Computed values

[r2SCAN+rVV10] Ba2As in I4/mmm, (103) surface: surface energy σ = 0.51 J/m²
[r²SCAN] tetragonal Fe4Nb4TaSi4 (2 1 1) in I4/m, No. 87: surface energy σ = 2.63 J/m²
[r2SCAN+rVV10] tetragonal Mg2SbI (1 1 0) in I-42d, No. 122: surface energy σ = 0.42 J/m²
[r²SCAN] cubic ReW (2 1 1) in Fd-3m, No. 227: surface energy σ = 3.36 J/m²
[r2SCAN+rVV10] rhombohedral Mn4NbSc (11-23) in R3m, No. 160: surface energy σ = 2.08 J/m²
[r²SCAN] monoclinic V2CN4 (1 0 -1) in C2/m, No. 12: surface energy σ = 0.32 J/m²
[r²SCAN] tetragonal BiTi2CsTe (0 0 1) in I4mm, No. 107: surface energy σ = 0.27 J/m²
[r2SCAN+rVV10] PbGeAs2 in I-42d, (100) surface (remark: perhaps lowered by a distortion): surface energy σ = 0.46 J/m²